Computed values

We ran HSE06-D3(BJ)//r2SCAN+rVV10 on the reaction SnH3* + H* → SnH2* + H2(g) (elimination from an adsorbed fragment; the group's H leaves with the other site's H) at two bonded surface atoms (Si-SnH3 and Si-H) on otherwise hydrogen-covered (110) surface of silicon (in-plane supercell area of 1.25 nm²) (remark: not checked against measurements; the path ends above the lowest product, and the step's own rise may be far lower; the path's product lies well above the lowest) and found that its overall energy barrier including desorption (largest rise from any state to a subsequent one) is 1.99 eV. We ran HSE06-D3(BJ)//r2SCAN+rVV10 on the reaction O-H* + SiH2(NEt2)2 → O-SiH2(NEt2)* + HNEt2 (first ligand exchange) on hydroxylated monoclinic ZrO2(-111), with 4.5 bridging OH per nm² (1.33 nm² cell) (remark: r2SCAN+rVV10 missed its lab check on barriers; a higher saddle may lie on the way; the path ends above the lowest product, and the step's own rise may be far lower) and found that its overall energy barrier including desorption (largest rise from any state to a later one) is 1.50 eV. When the etch step (*O)3Si(NH2) + HF(g) + H2O(g) → (*O)2SiF(NH2) + *OH + H2O(g) (HF breaking the Si-O back bond, with H2O as the proton's relay) on NH₂-terminated α-cristobalite SiO₂(101) at 4.9 NH₂ nm⁻² (simulation cell of 1.63 nm²) is calculated with RPBE//r2SCAN+rVV10 (remark: r2SCAN+rVV10 missed its lab check on barriers; a better way to the gas may need less; a lower path may exist; the surface is metastable, as it has a lower form), the overall energy barrier (largest increase from any state to a subsequent one, including desorption) is 1.83 eV. We ran HSE06-D3(BJ)//r2SCAN+rVV10 on the etch step *OH + *OH → *O + H2O(g) (H2O forming from OH and a neighbouring OH; once the site has reacted with 2 HBr) on pristine α-Al₂O₃(11̄02) (simulation cell of 1.22 nm²) (remark: not checked against measurements; a higher saddle may lie on the way; includes a rearrangement after desorption; the initial surface may have a lower form) and found that its overall energy barrier (largest increase from any state to a subsequent one, including desorption) is 2.84 eV. When the ligand transfer F* + SiHCl(CH3)2 → Cl* + SiHF(CH3)2, which hands Cl to a top Ga atom (originally bonded to 3 N and 3 F) on GaN(0001) with 0.75 ML F (relative to top-layer Ga) (surface area of 1.40 nm² per cell) is calculated with RPBE//r2SCAN+rVV10 (remark: r2SCAN+rVV10 missed its lab check on barriers; a barrierless path may exist; a higher saddle may lie on the way; a more strongly bound state lies off this path; other bonds change too; the polar slab has an unscreened field), the overall barrier including desorption (largest rise from any state to a later one) is 0.90 eV. When the ligand transfer F* + Si(CH3)4 → CH3* + SiF(CH3)3, which hands CH3 to the added Ga atom (originally bonded to 6 F) on GaF₃(011̄2) plus one GaF₃ unit (surface area of 2.01 nm² per cell) is calculated with RPBE//r2SCAN+rVV10 (remark: r2SCAN+rVV10 missed its lab check on barriers; a higher saddle may lie on the way; a surface atom is also pulled from its site; the barrier may be largely the molecule's release from another site; the product has a lower form; the saddle covers only part of the step; the saddle may be that of another motion), the overall barrier including desorption (largest rise from any state to a later one) is 1.07 eV. When the ligand transfer F* + Htfac → tfac* + HF (tfac = trifluoroacetylacetonate), which hands tfac to a top Hf atom (originally bonded to 5 F and 3 O) on fluorinated monoclinic HfO₂(1̄11) surface at a F coverage of 18.3 nm⁻² (surface area of 1.31 nm² per cell) is calculated with ωB97M-V//r2SCAN+rVV10 (remark: r2SCAN+rVV10 missed its lab check on barriers; includes a rearrangement after desorption; the barrier may be largely the molecule's release from another site; the starting site has a lower form; the surface is metastable, as it has a lower form), the overall barrier including desorption (largest rise from any state to a later one) is 1.54 eV.